Computed values

DFT-r2SCAN run on RuCoNi in C2/m, (100) face, 15.7 Å film finished: net magnetic moment μ = 0.96 μB per atom
DFT (LDA) run on RbK2SnSb3 in Cm, (010) face, 6.5 Å film finished: work function = 2.87 eV
DFT-HSE06 run on Ti4V2C3N3 in P3m1 finished: density of electronic states g(E) within roughly 0.4 eV on either side of the Fermi level = 0.343 states/eV per atom
HISS run on Ga2TeS in C2/m, two-dimensional (2D) nanosheet, 2 layers finished: E_vac − E_VBM = 5.96 eV